Calculated properties

We ran DFT (PBEsol) on tetragonal ordered PbTi0.5Hf0.5O3 (P4/mmm, #123) and found that its formation energy is -2.42 eV atom⁻¹.

We ran LAK on hexagonal TeMoN2Br2 (P-6m2, #187) (remark: doubtful: it includes the strain energy of another functional's geometry) and found that its formation energy is 0.26 eV atom⁻¹.

We ran rVV10 on tetragonal ordered Cd0.5Zn0.5O (P4mm, #99) and found that its formation energy is -0.97 eV atom⁻¹.

We ran PET-OMAD-S (machine-learned potential) on Sc3Al2N5 (I4/mmm) and found that its formation energy is -1.74 eV atom⁻¹.

We ran PBEsol+D3(BJ) on cubic ordered In0.5Ga0.5N (F-43m, #216) (remark: doubtful: it includes the strain energy of another functional's geometry) and found that its formation energy is -0.25 eV atom⁻¹.

We ran DFT (PBE) on monoclinic ordered AgAsS1.5Te1.5 (Cm, #8) and found that its formation energy is 0.02 eV atom⁻¹.

When trigonal ordered Sn0.25Si1.25Ge0.5C (P3m1, #156) is calculated with SevenNet-0 (machine-learned potential), the formation energy is 0.26 eV atom⁻¹.

When orthorhombic GePbCSn (Pmm2, #25) is calculated with DFT (PBE), the formation energy is 0.79 eV atom⁻¹.

We ran optB88-vdW on hexagonal LiGaSSe (P-6m2, #187) (remark: doubtful: it includes the strain energy of another functional's geometry) and found that its formation energy is -0.53 eV atom⁻¹.

We ran r²SCAN+SOC on rhombohedral ordered Ge0.125Si0.875 (R3m, #160) (remark: doubtful: it includes the strain energy of another functional's geometry) and found that its formation energy is 0.00 eV atom⁻¹.

When BaCaSn2O6 (P4/mmm) is calculated with DFT-LDA, the formation energy is -2.55 eV atom⁻¹.

We ran LAK on monoclinic ordered MoSe1.75Te0.25 (Cm, #8) (remark: doubtful: it includes the strain energy of another functional's geometry) and found that its formation energy is -0.49 eV atom⁻¹.

We ran LAK on cubic CuWO3 (Pm-3m, #221) (remark: doubtful: it includes the strain energy of another functional's geometry) and found that its formation energy is -1.54 eV atom⁻¹.

When tetragonal Sn2ZrPbO6 (P4/mmm, #123) is calculated with SevenNet-l3i5 (machine-learned potential), the formation energy is -1.47 eV atom⁻¹.

We ran DFT (PBE) on rhombohedral ordered NaCl0.5I0.5 (R-3m, #166) and found that its formation energy is -1.57 eV atom⁻¹.

We ran revTPSS on tetragonal SrMgS2 (P4/mmm, #123) (remark: doubtful: it includes the strain energy of another functional's geometry) and found that its formation energy is -1.72 eV atom⁻¹.

We ran r2SCAN meta-GGA on rhombohedral PbCdSSe (R3m, #160) (remark: doubtful: it includes the strain energy of another functional's geometry) and found that its formation energy is -0.67 eV atom⁻¹.

We ran SevenNet-l3i5 (machine-learned potential) on orthorhombic Zr3GeO8 (Immm, #71) and found that its formation energy is -2.82 eV atom⁻¹.

When monoclinic ordered Ta0.25Nb0.75As0.5Sb0.5 (Cm, #8) is calculated with DFT (PBE) (remark: doubtful: it includes the strain energy of another functional's geometry), the formation energy is -0.36 eV atom⁻¹.

When rhombohedral PbSiSb2 (R3m, #160) is calculated with MACE-MPA-0 (machine-learned potential) (remark: doubtful: it includes the strain energy of another functional's geometry), the formation energy is 0.23 eV atom⁻¹.

When Hf2ZrGeSe8 (R3m) is calculated with DFT (PBEsol), the formation energy is -0.78 eV atom⁻¹.

We ran PBE+U on orthorhombic CsCoTlF6 (Imma, #74) and found that its formation energy is -2.46 eV atom⁻¹.

When trigonal NiAs2O6 (P-31m, #162) is calculated with DFT-LDA, the formation energy is -1.25 eV atom⁻¹.

When tetragonal Pb3Si (P-4m2, #115) is calculated with DFT (PBE), the formation energy is 0.36 eV atom⁻¹.